DFT results

Task: estimate the HSE06 hybrid DFT result for kesterite-type Cu2ZnGeTe4.
Answer: calculated direct gap E_g,dir 0.841 eV

Task: estimate the HSEsol result for InGa6As5Sb2 in Imm2 (-1% biaxial strain in the (001) plane).
Answer: calculated direct gap E_g,dir 0.601 eV, elastic strain energy 1.748 meV per atom and mean in-plane normal stress in the tension-positive convention -1.153 GPa

Q: What does DFT (PBEsol) give for orthorhombic CN in Pnnm, No. 58 ((010) plane strained biaxially by +2.4%)?
A: The calculated direct gap E_g,dir is 3.789 eV.

Q: What does TASK give for double perovskite Ba2ScNbO6 in Fm-3m, No. 225?
A: The calculated direct gap E_g,dir is 3.716 eV.

Q: What does DFT (PBEsol) give for trigonal Ba2SrZr3O9 in P3m1, No. 156 (fixed Ba2SrTi3O9 cell)?
A: The calculated direct gap E_g,dir is 3.388 eV.

Task: estimate the HSEsol result for rhombohedral barium carbonate in R3m, No. 160 ((0001) plane strained biaxially by -0.5%).
Answer: calculated direct gap E_g,dir 6.475 eV, elastic strain energy 0.294 meV per atom and mean in-plane normal stress in the tension-positive convention -0.524 GPa

Task: estimate the HSE06 hybrid DFT result for trigonal SrBiAsO6 in P312, No. 149 ((0001) plane strained biaxially by -1.2%).
Answer: calculated direct gap E_g,dir 3.710 eV, elastic strain energy 3.931 meV per atom and mean in-plane normal stress in the tension-positive convention -3.747 GPa

Q: What does M05-2X give for tetragonal MgHgSi2P4 in I-4, No. 82?
A: The calculated direct gap E_g,dir is 4.073 eV.